rutile SnO2 (space group P42/mnm), (110) surface, 13.5 Å film / PBEsol / electron affinity χ 6.65 eV; vs measured: SnO2 (P42/mnm): electron affinity 4.3 eV